First-principles data

With r²SCAN with spin–orbit coupling, we obtain for VWCrRh9 (R3m) a magnetocrystalline anisotropy coefficient of 0.17 MJ/m³ and an E$_{MAE}$ of 0.17 meV per magnetic atom. With DFT-r2SCAN, we obtain for RhIrIn2 (P4/mmm) an Ir-site V$_{zz}$ of -2.07 ×10²¹ V/m², a (V$_{xx}$ − V$_{yy}$)/V$_{zz}$ at the Ir site of 0.00, an absolute value of eQV_zz/h at the iridium nucleus of 40.9 MHz and a highest Ir NQR frequency of 20.4 MHz. Calculations on CaBe$_{2}$As$_{2}$ (#164) with HSE06 with spin–orbit coupling yield an intrinsic S at 600 K of 9 uV/K. Calculations on EuSbO2I (Cmcm) with r²SCAN+U yield a T$_{Curie}$ of 3.9 K, a magnetic transition temperature from mean-field theory (MFT) of 5.2 K, a Curie–Weiss temperature of 5.2 K, an energy width of the spin-wave spectrum of 0.66 meV, a spin-wave stiffness of 1.6 meV Å² and a micromagnetic exchange constant of 0.04 pJ/m. Calculations on a film of rhombohedral BaSnF6 (11-20) on rhombohedral Sb2TeSe2 (0001) with r²SCAN+rVV10 yield an interface dipole potential of 0.18 eV. Calculations on the Mössbauer signal from 193Ir nuclei in La$_{4}$Mg$_{3}$Ir$_{2}$ (#10) with DFT-r2SCAN yield an Ir quadrupole splitting of 4.48 mm/s, an Ir-site V$_{zz}$ of 26.2 ×10²¹ V/m² and a (V$_{xx}$ − V$_{yy}$)/V$_{zz}$ at the Ir site of 0.82. Calculations on V$_\text{In}$ in InSbO$_{4}$ (#14) with r²SCAN with HSE06 band edges yield a N$_{unpaired}$ (q = +3) of 2. With r²SCAN+rVV10 with HSE06 band edges, we obtain for orthorhombic TlF (001) on top of cubic PbF$_{2}$ (110) a CBO (TlF relative to PbF$_{2}$) of -1.26 eV. Calculations on KCu$_{4}$AsS$_{4}$ (#4) (at the r²SCAN equilibrium geometry) with G0W0@HSE06 yield a theoretical smallest direct band-gap energy E$_{g}$,dir of 2.66 eV. Calculations on the 197Au Mössbauer spectrum of Au2InGa (C2/m) with DFT-r2SCAN yield an Au quadrupole splitting of -0.14 mm/s, an Au-site V$_{zz}$ of -1.26 ×10²¹ V/m² and a (V$_{xx}$ − V$_{yy}$)/V$_{zz}$ at the Au site of 0.72. Calculations on Co$_\text{Zr}$ in a-O$_{66.67}$Zr$_{33.33}$ with DFT-HSE06 (remark: this method failed its lab check; a learned potential made the glass) yield a site-to-site standard deviation of the ε(-1/-2) transition level relative to the valence band maximum of 0.18 eV and a site-to-site standard deviation of the ε(-2/-3) transition level relative to the valence band maximum of 0.30 eV. Calculations on a-Si$_{50}$N$_{39}$H$_{11}$ (2.552 g/cm3) with DFT-r2SCAN (remark: a learned potential made the glass) yield a static dielectric constant ε$_{0}$ of 12.125. Calculations on Sr$_{2}$Mn$_{2}$OSe$_{2}$F$_{2}$ (#139) with r²SCAN with spin–orbit coupling yield a μ$_{orb}$ of Mn (spins ∥ c) of 0.003 Bohr magnetons and a μ$_{orb}$ of Mn (spins ∥ a) of 0.008 Bohr magnetons. Calculations on Ti8Mo2Fe (C2/m) with r²SCAN with spin–orbit coupling yield a m$_{orb}$(Mo) for M ∥ [−0.01 0 1] of 0.002 Bohr magnetons, a m$_{orb}$(Fe) for M ∥ [−0.01 0 1] of 0.025 Bohr magnetons, an orbital magnetic moment of molybdenum with spins along [403] of 0.002 Bohr magnetons and an orbital magnetic moment of iron with spins along [403] of 0.030 Bohr magnetons. With r²SCAN+rVV10 with HSE06 band edges, we obtain for a cubic Mo (110) contact on orthorhombic ZnAs (010) (remark: this method failed a lab check: a barrier's change between two metals on one substrate) an n-type SBH of 0.55 eV and a p-type SBH of 0.36 eV. Experiment gives MnTiO3 (MnTiO3 I, ilmenite, R-3) a Néel temperature of 62.3 K (heat capacity maximum). Calculations on MnTiO$_{3}$ (#2) with r²SCAN+U yield a Néel point of 26 K, a spin-wave velocity along the fastest direction of 4.2 km s⁻¹ and a lowest spin-wave speed c$_{min}$ of 0.39 km s⁻¹.